| Compound | Symmetry | Method | Energy of formation [eV/atom] |
|---|---|---|---|
| rhombohedral Zr$_2$PtAl$_3$ | R$\bar{3}$m, No. 166 | DFT (r2SCAN) | -0.89 |
| trigonal Sr$_2$O(OH)$_2$ | P$\bar{3}$m1, No. 164 | r2SCAN+rVV10 | -2.26 |
| tetragonal LaScRhSi$_2$ | I$\bar{4}$m2, No. 119 | DFT (r2SCAN) | -0.96 |
| orthorhombic Zr$_3$Cu$_4$Ga$_4$ | Immm, No. 71 | DFT (r2SCAN) | -0.48 |
| orthorhombic Sc$_2$InSi | Amm2, No. 38 | DFT (r2SCAN) | -0.58 |
| NaBa$_3$Si$_{23}$ silicon clathrate | - | DFT (r2SCAN) | -0.12 |
| Ho3YIn4Te8 | R-3m | r2SCAN+rVV10 | -1.13 |
| MoPd8 | I4/mmm | DFT (r2SCAN) | -0.09 |